First-principles data

Compound  System  Functional  Remark  Result
the reaction Ir(C2H4)2(acac)* → Ir(C2H4)2* + acac* on Ir(111) precovered with 5.6 CO per nm²  1.61 nm² cell, acac: acetylacetonate  optB88-vdW//rev-vdW-DF2  the same calculation in rev-vdW-DF2 missed its lab check on clean surfaces' barriers; DFT didn't follow the whole path  activation barrier from the adsorbed reactant 0.68 eV; energy of the transition state relative to the gas-phase reactant -1.01 eV
ligand loss from Al(N(CH$_3$)$_2$)2Cl* to give Al(N(CH$_3$)$_2$)Cl* and N(CH$_3$)$_2$* on aluminum/ruthenium-terminated RuAl(110)  -  rev-vdW-DF2  this method missed its lab check  activation barrier from the adsorbed reactant 0.62 eV; energy of the transition state relative to the gas-phase reactant -2.35 eV
reaction TiCpCl3* → TiCl3* + (Cp)* on Si-terminated C54-TiSi2(111) precovered with 17.6 Ti per nm²  periodic surface cell of 1.36 square nanometres  r2SCAN+rVV10//rev-vdW-DF2  the same calculation in rev-vdW-DF2 missed its lab check on clean surfaces' barriers; the program warned about an electronic state; an adsorbed state may be short-lived; it may split as it lands; may include the slab's own magnetism; DFT didn't follow the whole path  activation barrier from the adsorbed reactant 0.70 eV
CH$_3$OH* dissociation into CH$_3$* and OH* on Mo(321) with 9.0 preadsorbed CO per nm²  periodic surface cell of 1.11 square nanometres  r2SCAN+rVV10//rev-vdW-DF2  the same calculation in rev-vdW-DF2 missed its lab check on clean surfaces' barriers; the layer has a lower arrangement that the search missed; the search may have missed a lower arrangement of the layer; the barrier may be too low, as DFT didn't follow the whole path  activation barrier from the adsorbed reactant 1.47 eV; energy of the transition state relative to the gas-phase reactant 0.30 eV
the reaction Al(CH3CH(CH2)CH3)2(dmap)* → Al(CH3CH(CH2)CH3)2* + dmap* on Al/Cu-terminated η2-CuAl(001) (axes b < c < a)  dmap: 1-dimethylamino-2-propoxide  rev-vdW-DF2  this method missed its lab check; the barrier may be far too high, as the path may not begin at the reactant's lowest pose  activation barrier from the adsorbed reactant 1.49 eV; energy of the transition state relative to the gas-phase reactant -0.80 eV
NiCl$_2$* dissociation to NiCl* and Cl* on the Ni/Si-terminated NiSi(111) surface at a preadsorbed N(CH$_3$)$_2$ coverage of 3.5 nm⁻²  periodic surface cell of 1.16 square nanometres  optB88-vdW//rev-vdW-DF2  the same calculation in rev-vdW-DF2 missed its lab check on clean surfaces' barriers; the layer rearranges into a higher form than its reference, and a lower one may exist; it may split as it lands  activation barrier from the adsorbed reactant 0.44 eV
reaction Al(N(CH3)2)(acac)* → Al(acac)* + N(CH3)2* on Al/Cu-terminated θ-CuAl2(101)  acac: acetylacetonate  rev-vdW-DF2  this method missed its lab check  activation barrier from the adsorbed reactant 0.95 eV
CH$_3$OH* dissociation into CH$_3$* and OH* on Ru(10$\bar{1}$5) with 8.9 preadsorbed CO per nm²  periodic surface cell of 1.35 square nanometres  r2SCAN+rVV10//rev-vdW-DF2  the same calculation in rev-vdW-DF2 missed its lab check on clean surfaces' barriers; the layer rearranges into a higher form than its reference, and a lower one may exist; the search may have missed a lower arrangement of the layer  activation barrier from the adsorbed reactant 1.70 eV; reverse activation barrier from the separately adsorbed products 2.46 eV; energy of the transition state relative to the gas-phase reactant 0.47 eV; energy of the transition state less that on the clean surface, both relative to the gas 0.43 eV
reaction dmap* → CH3N(CH3)CH2C(CH3)O* + H* on Al-terminated Ni2Al3(10-11)  dmap: 1-dimethylamino-2-propoxide  RPBE//rev-vdW-DF2  the barrier may be too low, as DFT didn't follow the whole path  activation barrier from the adsorbed reactant 1.60 eV
Al(CH$_3$)$_2$Cl* → Al(CH$_3$)$_2$* + Cl* on Al/Ni-terminated NiAl(110) with 3.0 EtCp/nm² preadsorbed  periodic surface cell of 1.64 square nanometres  rev-vdW-DF2  this method missed its lab check on clean surfaces' barriers; it may split as it lands; getting through the layer probably has a higher barrier  activation barrier from the adsorbed reactant 1.17 eV
the reaction CF2C(O)CC(CF3)O* → CF3C(O)CC(CF)O* + F* on Rh(100)  -  rev-vdW-DF2  this method missed its lab check  activation barrier from the adsorbed reactant 0.52 eV
decomposition SiI$_3$CH$_3$* → CH$_3$* + SiI$_3$* on MoSi$_2$(110) (tetragonal, Mo/Si-terminated)  -  RPBE//rev-vdW-DF2  a much lower path may exist  activation barrier from the adsorbed reactant 1.79 eV; energy of the transition state relative to the gas-phase reactant 0.59 eV
reaction Ni(CH2CHCH2)(Cp)* → Ni(CH2CHCH2)* + (Cp)* on Ni-terminated δ-Ni2Si(100) (axes b < a < c) precovered with 22.9 Ni per nm²  periodic surface cell of 1.05 square nanometres  optB88-vdW//rev-vdW-DF2  the same calculation in rev-vdW-DF2 missed its lab check on clean surfaces' barriers; an adsorbate's ring lies on the surface, and has nearly left its metal; an adsorbed state may be short-lived; the program warned about an electronic state  activation barrier from the adsorbed reactant 0.26 eV
Hf(NH$_3$)F$_2$* → Hf(NH$_3$)F* + F* on Hf/N-terminated HfN(100)  -  optB88-vdW//rev-vdW-DF2  the same calculation in rev-vdW-DF2 missed its lab check  activation barrier from the adsorbed reactant 1.27 eV
the reaction CO2* → CO* + O* on Si-terminated HfSi(210) (axes b < c < a)  -  rev-vdW-DF2  this method missed its lab check  activation barrier from the adsorbed reactant 0.94 eV; energy of the transition state relative to the gas-phase reactant -0.44 eV
reaction Ta((CH3)3CN)(HN(CH3)2)(N(CH3)2)(NH2)* → Ta((CH3)3CN)(N(CH3)2)(NH2)* + HN(CH3)2* on N-terminated ε-TaN(10-11)  -  r2SCAN+rVV10//rev-vdW-DF2  the same calculation in rev-vdW-DF2 missed its lab check  activation barrier from the adsorbed reactant 0.63 eV
surface reaction Si$_3$H$_8$* → SiH$_3$SiH$_2$SiH$_2$* + H* over MnP-structured RhSi(011), Si-terminated, axes b < a < c, with a preadsorbed F density of 10.1 per nm²  periodic surface cell of 1.58 square nanometres  r2SCAN+rVV10//rev-vdW-DF2  the same calculation in rev-vdW-DF2 missed its lab check on clean surfaces' barriers; the surface itself rearranges; the layer rearranges into a lower form than its reference; the layer has a lower arrangement that the search missed; counts from the reactant's rearranged layer; may include a further rebuilding of the surface; a lower path, on which other bonds change too, may exist; the barrier may be too low, as DFT didn't follow the whole path; DFT didn't follow the whole path  activation barrier from the adsorbed reactant 0.17 eV
SiH$_2$Cl$_2$* → SiH$_2$Cl* + Cl* on O-precovered, Si-terminated tetragonal WSi$_2$(112) (12.9 O/nm²)  periodic surface cell of 1.24 square nanometres  RPBE//rev-vdW-DF2  the surface itself rearranges; the barrier may be too high, as the path starts above the reactants' lowest state; the layer rearranges into a higher form than its reference, and a lower one may exist; may include a further rebuilding of the surface; the reactant is unbound in this method, so this means little  activation barrier from the adsorbed reactant 2.79 eV
HN(CH$_3$)$_2$* → N(CH$_3$)$_2$* + H* on Si/Ti-terminated Ti$_5$Si$_3$(0001)  -  optB88-vdW//rev-vdW-DF2  the same calculation in rev-vdW-DF2 missed its lab check; the program warned about an electronic state  activation barrier from the adsorbed reactant 0.78 eV; energy of the transition state relative to the gas-phase reactant -0.68 eV